Computed values

crystal, space group, case, functional, remark, result
In, I4/mmm, -, TM, -, DOS within ~0.4 eV of EF 0.435 states/eV per atom
MgLaYAl, "P42/mmc, tetragonal", -, vdW-DF2, -, DOS within ~0.4 eV of EF 0.862 states/eV per atom; ΔE relative to the F-43m configuration 13.98 meV atom⁻¹
Li2MgNi3H9, "P-3m1, trigonal", -1.5% biaxial strain in the (0001) plane, TM, -, DOS within ~0.4 eV of EF 0.138 states/eV per atom
Sc2Ir4SnGe, "P4/nmm, tetragonal", -, DFT-LDA, doubtful, DOS within ~0.4 eV of EF 0.203 states/eV per atom
Nb2SSeTe2, "P3m1, trigonal", P3m1 order with 31% unlike pairs, HSE06+D3(BJ), -, DOS within ~0.4 eV of EF 0.606 states/eV per atom
TiVMn2S8, "P-1, triclinic", P-1 order with 33% unlike pairs, rVV10, doubtful, "DOS within ~0.4 eV of EF 0.416 states/eV per atom; electron spin polarization in an energy window around EF -38.38 %; highest spin moment of any atom 2.672 μB; E_rel (reference: P-1 ordering, 67% unlike pairs) -9.921 meV atom⁻¹"
Nb3MoSe2Te6, "P3m1, trigonal", -, TASK, -, DOS within ~0.4 eV of EF 0.614 states/eV per atom
HfPd, "Pmma, orthorhombic", -, DFT (PBEsol), -, DOS within ~0.4 eV of EF 0.905 states/eV per atom
CoFe8Ni3, P2/m, on the lattice of CoFe8Pt3, DFT (PBEsol), -, DOS within ~0.4 eV of EF 1.108 states/eV per atom; electron spin polarization in an energy window around EF -58.21 %; highest spin moment of any atom 2.755 μB
YSiGe, "P6/mmm, hexagonal", -, HSE06 hybrid DFT, -, DOS within ~0.4 eV of EF 0.460 states/eV per atom
AgNi8In3, R3m, on the lattice of AgCu8In3, DFT (PBEsol), -, DOS within ~0.4 eV of EF 1.212 states/eV per atom; electron spin polarization in an energy window around EF -11.95 %; highest spin moment of any atom 0.168 μB
Cr3Pd7, "C2/m, monoclinic", spins alternating (010) planes, r2SCAN meta-GGA, -, DOS within ~0.4 eV of EF 1.036 states/eV per atom; highest spin moment of any atom 3.491 μB; energy relative to the FM-initialized state -103.3 meV per Cr atom
Si3C2Ge, "Cm, monoclinic", +0.75% biaxial strain in the (001) plane, DFT-LDA, -, DOS within ~0.4 eV of EF 0.138 states/eV per atom; E_strain 1.294 meV atom⁻¹; mean in-plane stress (negative in compression) 2.081 GPa
La4In5S13, "Pbam, orthorhombic", -, r2SCAN meta-GGA, -, DOS within ~0.4 eV of EF 0.148 states/eV per atom; VRH shear modulus G 23.98 GPa; VRH Young's modulus 64.47 GPa; Voigt-Reuss-Hill Poisson ratio ν_VRH 0.344; vL (polycrystal) 4.533 km s⁻¹; shear sound speed (polycrystalline) 2.210 km s⁻¹
TaW3S4Se4, "Imm2, orthorhombic", -2.4% biaxial strain in the (010) plane, rVV10, -, DOS within ~0.4 eV of EF 0.349 states/eV per atom; E_strain 17.27 meV atom⁻¹; mean in-plane stress (negative in compression) -5.721 GPa
Hf2MnAu9, "P4/mmm, tetragonal", on the lattice of Nb2MnAu9, DFT-LDA, -, DOS within ~0.4 eV of EF 0.851 states/eV per atom; electron spin polarization in an energy window around EF -20.30 %; highest spin moment of any atom 4.170 μB